DFT results

VInO2 in R-3m
functional: r²SCAN
average nearest-neighbor distance: 2.089 Å
mean distance d_avg of the 2 nearest atoms from the In site: 2.312 Å

InGa3P2Sb2 in Pm, -1.5% uniaxial strain along [100]
functional: r²SCAN+SOC
average DOS within approximately ±0.2 eV of the Fermi level: 0.028 states/eV per atom
strain energy per atom: 2.255 meV atom⁻¹
uniaxial tensile stress (negative in compression): -1.891 GPa